Computed values

BC8 Ge (110), d_slab = 4.9 Å, hydrogen termination | PBE (remark: doubtful: it includes the strain energy of another functional's geometry) | E_surf with the bulk solid and H₂ molecules as reference states 0.383 J/m²
zinc-blende SiGe (110), d_slab = 3.9 Å, hydrogen termination | revTPSS (remark: doubtful: it includes the strain energy of another functional's geometry) | E_surf with the bulk solid and H₂ molecules as reference states 0.228 J/m²